Calculated properties

At the transition-state theory on r²SCAN+rVV10 level, the reaction Nb-O + NH3 → Nb-NH2 + H-O of one molecule with one Nb-O bond in Nb₂O₅ with an amorphous structure (for one 1.86 Å Nb–O bond selected for low product energy, attacked Nb coordinated by 5 O, leaving O by 2 Nb, Nb–O–Nb angle 110°) (remark: not checked against measurements; a learned potential made the glass; other bonds change too; the search is unsure in glasses with a metal; the attacked bond doesn't fully break; no tunnelling or back reaction) shows a log10 of the rate constant in s⁻¹ from the pre-reaction complex at 400 °C of 5.1 and a log10 of the rate constant in s⁻¹ from the pre-reaction complex at 900 °C of 8.3.
According to DFT-PBEsol, nickel (Fm3̄m, #225) (under (111)[11̄0] shear, all other stress components relaxed) has a strain energy at 1.4% shear strain of 0.5 meV/atom, a strain energy at 3.5% shear strain of 3.4 meV/atom, a strain energy at 7% shear strain of 12.8 meV/atom, a strain energy at 10.5% shear strain of 26.7 meV/atom, a strain energy at 12.2% shear strain of 34.7 meV/atom and a strain energy at 14% shear strain of 43.0 meV/atom.
According to rev-vdW-DF2, the dissociation of adsorbed cyclo[CH₂CH₂CHCHCH] into adsorbed CpH and H on the Si/Ti-terminated Ti₅Si₃(0001) surface (remark: the program warned about an electronic state) has a carbon-hydrogen distance in the activated complex (bond being broken) of 1.78 Å, a magnitude of the imaginary vibrational wavenumber at the saddle point, slab kept rigid of 573 1/cm, a Q_ads^TS (Bader, net) of -1.28 e and a ZPE(TS) − ZPE(reactant state) of -0.19 eV.
According to DD-PBE0 on HSE06 geometries, yttrium substituting for hafnium complexed with carbon substituting for oxygen (YHf–CO) in hafnium oxide (Pca2₁, #29) (0 charge state, spin-1/2, at the O site with 4 Hf neighbors at an average distance of 2.18 Å, near-C1 symmetry) (remark: the electron may be partly the host's own) has a summed spin population Σρ(C) of 0.66 electrons, a summed spin population Σρ(Hf) of 0.08 electrons, a summed spin population Σρ(O) of 0.23 electrons and a summed spin population Σρ(Y) of 0.03 electrons.
According to PBEsol ΔSCF on r²SCAN+rVV10 geometries, a C atom (bonded to 3 H and N; one of 4 alike) of intact adsorbed SiMe2(NMe2)2 on clean Ta(110) (adsorbate coverage of 0.81 per nm²) (remark: not checked against measurements; at best metastable, as a reacted form is lower) has a vacuum-referenced C 1s binding-energy shift (work function of the adsorbate-free surface added) vs. gas-phase SiMe2(NMe2)2 (C bonded to 3 H and N) of -0.17 eV.
According to optB88-vdW//rev-vdW-DF2, the reaction Ru(EtCp)2* + H* → Ru(EtCp)* + EtCpH* on Al/Ru-terminated RuAl(110) (EtCpH: 1-ethylcyclopentadiene) (remark: this method puts whole depositions too far uphill) has a reaction energy relative to isolated adsorbed species, without coadsorbate interactions of -1.41 eV.
At the r²SCAN on HSE06 geometries level, zinc substituting for gallium complexed with magnesium substituting for gallium (ZnGa–MgGa) in β-gallium oxide (C2/m, #12) (charge -1, spin 1/2, on the Ga site with 4 O at a mean 1.84 Å and the Ga site with 6 O at a mean 2.00 Å, about C1 symmetry, nucleus: Ga with 4 O at 1.83 to 1.86 Å, 3.3 Å from the atom with the most spin) shows a nuclear quadrupole coupling constant (NQCC) of gallium-69 of -18.0 MHz and a Voronoi spin population of the atom of -0.002 electrons.
According to DFT (r2SCAN), diffusion of the pair of substitutional Zn and a vacancy on Al sites along the Σ3 (112)[1-10] symmetric tilt grain boundary in L12 Al3Sc (remark: not checked against measurements) has an energy barrier to migration along [11̄0] of 1.19 eV, an energy barrier to migration along [111̄] of 1.17 eV, a lowest activation energy for migration along the boundary minus that in the bulk of 0.09 eV and a migration barrier in the easiest direction minus the bulk's, plus the segregation energy of -0.35 eV.
At the harmonic transition-state theory on rev-vdW-DF2 level, adsorbed SiCH₃ + adsorbed H → adsorbed CH₄ + adsorbed Si over W(110) (remark: this method missed its lab check on barriers; only an estimate, as no saddle converged) shows a log10 of the forward rate constant in s⁻¹ at 200 °C, per site at unit coverages of -3.4, a log10 of the forward rate constant in s⁻¹ at 300 °C, per site at unit coverages of -0.6, a log10 of the forward rate constant in s⁻¹ at 400 °C, per site at unit coverages of 1.3 and a log₁₀(k_−1/s⁻¹), reverse step, per site with θ = 1 for each reacting adsorbate, T = 300 °C of 5.2.
According to DFT (r2SCAN), dimolybdenum carbide (Pbcn, #60) (ζ-Fe₂N structure type, a < c < b setting, uniaxial tensile stress along [010] with all other stress components relaxed to zero) (remark: this method missed its lab check; the functionals may not fail in the same way; in r2SCAN an instability sets in before the peak) has a theoretical tensile strength, taken at the first true-stress peak of 35.5 GPa and an ideal strength to Young's modulus ratio of 0.092.
At the PBEsol on HSE06 geometries level, a fluorine interstitial complexed with tungsten substituting for indium (Fᵢ–W_In) in IGZO (P2/m, #10) (Ga and Zn ordered in rows, charge +1, spin 1/2, on the In site with 6 O at a mean 2.19 Å, about Cs symmetry, nucleus: In with 6 O at 2.14 to 2.24 Å, 3.31 Å from the atom with the most spin, mean of 2 alike) (remark: sensitive to the k-mesh; the isotropic part lacks core polarization) shows an isotropic hyperfine coupling constant a_iso for ¹¹⁵In of 965 MHz and an axial component of the ¹¹⁵In hyperfine tensor, (A∥ − a_iso)/2 of 7.15 MHz.
According to DD-r²SCAN, phosphorus diffusing interstitially in rhombohedral lanthanum aluminate (R3̄c, #167) (path: the lowest for long-range travel, charge -1) (remark: rough, as the host's stress is far from linear; depends on the cell's size; a rival form or path lies close; not checked against measurements) has a migration volume ΔV_m = ∂E_m/∂P of 6.1 Å3, a ∂E_m/∂ε_biax in the (001) plane, tensile strain positive of -121 meV/%, a minimum strain derivative of the migration barrier over orientations, uniaxial stress along [100] (tensile strain positive) of -70 meV/% and a maximum strain derivative of the migration barrier over orientations, uniaxial stress along [100] (tensile strain positive) of -6 meV/%.
At the optB88-vdW//rev-vdW-DF2 level, SiH₃SiH₂ adsorbed on Si-precovered Mo(321) with 5.4 Si atoms per nm² (1.11 nm² of surface per periodic cell) (remark: the same calculation in rev-vdW-DF2 missed its lab check on clean surfaces; a bond is so stretched that an adsorbate may be little more than its pieces; an adsorbate has partly split; an adsorbed state may be short-lived; the clean surface was searched harder than the layer) shows a change in adsorption energy relative to the clean surface (positive = weaker binding) of 0.39 eV.
At the HISS level, a Si vacancy with 3 N in place of 3 C beside it near the interface of nitrided SiO2 on the polar faces of 4H-SiC (3.2 Å from interface 1 into the 4H-SiC, Si-face (0001) 4H-SiC in contact with nitrided SiO₂) (remark: one site in one model; the defect moves or rebonds away from this site; its rebonding leaves an atom further out short of a bond; not checked against measurements) shows a passivation reaction energy (negative if exothermic) exchanging atoms with N2 molecules and graphite (Fermi level at mid-gap of 4H-SiC) of -9.61 eV.
According to CCSD(T)//ωB97X-D3(BJ), the gas-phase dissociative ionization e⁻ + PdCp(OH) → PdCp + OH⁺ + 2 e⁻ (remark: not checked against measurements; a ground state's spin is unsure; a structure keeps a stray imaginary mode) has a reaction threshold energy from thermochemistry at 0 K of 15.71 eV.
At the DD-r²SCAN level, an oxygen interstitial complexed with hafnium substituting for silicon (Oᵢ–Hf_Si) in beta-silicon nitride (P6₃/m, #176) (total magnetization (μB): 0 for q = 0, 1 for q = -1) (remark: a lower electronic state was found; one charge is never the lowest (negative U); one vibration describes it poorly; such values missed their lab check) shows a Huang–Rhys factor in charge state 0, starting from the geometry of charge state -1 of 65, an effective phonon energy at charge 0, 0/-1 configuration coordinate of 42 meV, a Huang–Rhys factor in charge state -1, starting from the geometry of charge state 0 of 59 and an effective phonon energy at charge -1, 0/-1 configuration coordinate of 51 meV.
At the rev-vdW-DF2 level, the band of the bend of OH bonded to Si (mixed with the Si-O stretch of OH bonded to Si; motion of the slab's own bonds; the lower in wavenumber of 2 such; one mode per cell) at the reacting site after the step O-SiMe3* + [AlMe2(OiPr)]2 → O-Al2Me3(OiPr)2* + SiMe4 (earlier: SiMe3(NMe2) binds at O-H and loses NMe2 as HNMe2) on α-cristobalite SiO₂(101) slab bearing 4.9 single silanols (≡Si-OH) per square nanometer of surface (cell covering 1.6 square nanometres) (remark: not checked against measurements; the product may have lower forms) shows an infrared band strength per cell for out-of-plane polarisation of 0.2 km/mol.
According to r²SCAN+rVV10//rev-vdW-DF2, SiH₄ adsorbate on RuSi(110) in the CsCl structure, terminated by both Ru and Si, carrying 13.4 preadsorbed O per nm² (0.97 nm² of surface per periodic cell) (remark: the same calculation in rev-vdW-DF2 missed its lab check on clean surfaces; the surface itself rearranges; the layer rearranges into a lower form than its reference; it may split as it lands; an adsorbed state may be short-lived; may include a further rebuilding of the surface; it binds differently on the clean surface) has a change in adsorption energy relative to the clean surface (positive = weaker binding) of 1.49 eV.
According to HSE06 on r²SCAN geometries, an In atom (bonded to 6 O; 2.77 Å from the defect) at interstitial H (charge -1; as a hydroxyl; nearest metals Zn at 2.4 Å, In at 2.8 Å, In at 2.9 Å, In at 3.0 Å and In at 3.1 Å) in amorphous In-Zn oxide (In:Zn = 2:1) (remark: such values missed their lab check, which had only other elements; a learned potential made the glass; metals trap two of the electrons, and in HSE06 such forms are almost never as stable as charge +1; the sign means little, as η is near 1) has a C_Q(¹¹⁵In) of 302 MHz.
According to r²SCAN ΔSCF on r²SCAN+rVV10 geometries, a C atom (in C2H6Al; bonded to 3 H and Al; one of 2 alike) of the adsorbed product of the step AlHMe2 → AlMe2* + H* on bare Al(111) (coverage 0.91 per nm²) (remark: its lab check passed, but had no case like this; the product may have lower forms) has a C 1s core-level binding energy relative to E_F (calibrated against one experimental peak) of 283.31 eV.
At the transition-state theory with Eckart tunneling on r²SCAN-D4//ωB97X-D3(BJ) level, the gas-phase conversion of ZrCl₃F to ZrCl₂F₂ via protonolysis by HF with release of HCl (remark: the same calculation in ωB97M-V missed its lab check on rates) shows a log10 of the bimolecular rate constant in cm³/(molecule·s) at 100 °C (high-pressure limit) of -11.0, a log10 of the bimolecular rate constant in cm³/(molecule·s) at 200 °C (high-pressure limit) of -11.4, a log10 of the bimolecular rate constant in cm³/(molecule·s) at 300 °C (high-pressure limit) of -11.6 and a log10 of the bimolecular rate constant in cm³/(molecule·s) at 400 °C (high-pressure limit) of -11.8.
According to r²SCAN ΔSCF on HSE06 geometries, an O atom (bonded to 2 Si at 1.62 to 1.63 Å with an angle of 137°; 3.5 Å from the defect's centre; 3.0 Å into the amorphous SiO2 from the interface) at a Si dangling bond (backed by three Si, a centre of the Pb family) with added NH2 (charge 0; 0.1 Å into the amorphous SiO2 from the interface) in a stack of SiO2 on Si(001) (model 3) (remark: atoms' shifts narrowly missed their lab check; one small model of the interface) has an oxygen 1s binding energy minus its average over the interior of the amorphous SiO₂ lacking the defect of -0.09 eV.
According to r²SCAN+rVV10, an unsupported (101̄0) nanosheet of 6 cation layers taken from the wurtzite polymorph of GaN (P6_3mc) (dopants in the middle layers: 1 In for Ga in a bare 2×1 cell of 33 Å²) (remark: not checked against measurements) has a solution energy (taking up wurtzite InN and giving off wurtzite GaN) of 0.350 eV per In and a vacuum-level step change abs(ΔE_vac(doped) − ΔE_vac(undoped)) of 0.10 eV.
According to ωB97X-D3(BJ), the product complex of the gas-phase protolysis Pt(CH3)3Cp + HCl → Pt(CH3)3Cl + CpH (singlet) has a S − ΣS(free reactants) at 298 K, 1 bar of -146.4 J/(mol K) and a net Hirshfeld charge on the first reactant moiety of 0.33 e.